Calculated properties

CaIrAl4Si2 (space group P4/mmm), applied [100]–[001] shear of +3.6%
functional: LDA
electronic density of states near the Fermi level (within about 0.2 eV): 0.205 states/eV per atom

Pt5AgSi (space group P4/mmm)
functional: HSE06
electronic density of states near the Fermi level (within about 0.2 eV): 0.606 states/eV per atom
G_VRH: 66.24 GPa
E_VRH: 180.2 GPa
stiffness matrix element C11: 282.9 GPa
stiffness matrix element C12: 209.9 GPa
stiffness matrix element C13: 167.3 GPa

Y4SbTe3S (space group Cm), lattice fixed to that of Sc4SbTe3S
functional: r²SCAN
electronic density of states near the Fermi level (within about 0.2 eV): 0.218 states/eV per atom

Ta4Au (space group I4/m)
functional: PBEsol
electronic density of states near the Fermi level (within about 0.2 eV): 0.855 states/eV per atom
G_VRH: 66.09 GPa
E_VRH: 179.4 GPa
stiffness matrix element C11: 295.6 GPa
stiffness matrix element C12: 139.5 GPa
stiffness matrix element C13: 187.5 GPa

BaCu2Si (space group Pmmn), lattice fixed to that of BaNi2Si
functional: BLYP
electronic density of states near the Fermi level (within about 0.2 eV): 0.398 states/eV per atom

Hf5Cd4Al (space group P4/mmm), +1% biaxial strain in the (001) plane
functional: mBEEF
electronic density of states near the Fermi level (within about 0.2 eV): 0.870 states/eV per atom

Cd2ScPd3 (space group P4/mmm)
functional: M06-SX
electronic density of states near the Fermi level (within about 0.2 eV): 0.252 states/eV per atom

RuCo5Cu2 (space group Immm), applied [001]–[100] shear of +4.5%
functional: LDA (VWN)
electronic density of states near the Fermi level (within about 0.2 eV): 1.406 states/eV per atom
spin polarisation of the electronic states near the Fermi level: -44.57 %
max. atomic spin moment ms: 1.515 Bohr magnetons

CeRhIn (space group P-62m), +0.75% biaxial strain in the (0001) plane
functional: r²SCAN
electronic density of states near the Fermi level (within about 0.2 eV): 1.295 states/eV per atom
energy difference ΔE with respect to the unstrained lattice: 0.594 meV atom⁻¹
direction-averaged in-plane stress σip (positive for tension): 0.835 GPa

In2AlAs3 (space group Cm), lattice fixed to that of In2AlSb3
functional: PBEsol
remark: doubtful
electronic density of states near the Fermi level (within about 0.2 eV): 0.352 states/eV per atom

Zr2CoNiBi2 (space group P-4m2)
functional: optB88-vdW
electronic density of states near the Fermi level (within about 0.2 eV): 0.524 states/eV per atom

ZrTi2C3 (space group Immm), applied [100]–[001] shear of +3.6%
functional: optB88-vdW
electronic density of states near the Fermi level (within about 0.2 eV): 0.152 states/eV per atom

MnAg5 (space group Cmmm)
functional: PBEsol
electronic density of states near the Fermi level (within about 0.2 eV): 0.394 states/eV per atom
spin polarisation of the electronic states near the Fermi level: -27.20 %
G_VRH: 36.72 GPa
E_VRH: 99.69 GPa
max. atomic spin moment ms: 4.133 Bohr magnetons
Voigt-Reuss-Hill Poisson ratio ν_VRH: 0.358

SnPbAs2 (space group R3m), applied [11-20]–[1-100] shear of +2.4%
functional: r²SCAN+rVV10
electronic density of states near the Fermi level (within about 0.2 eV): 0.420 states/eV per atom
mean magnitude of the group velocity on the Fermi surface: 7.860 10⁵ m/s
energy difference ΔE with respect to the unstrained lattice: 1.471 meV atom⁻¹
shear stress: 0.760 GPa

Ti2Mo2C3N (space group R-3m)
functional: r²SCAN
electronic density of states near the Fermi level (within about 0.2 eV): 0.309 states/eV per atom

Dy2BiO2 (space group I4/mmm)
functional: WC
electronic density of states near the Fermi level (within about 0.2 eV): 5.589 states/eV per atom
spin polarisation of the electronic states near the Fermi level: -97.88 %
max. atomic spin moment ms: 4.802 Bohr magnetons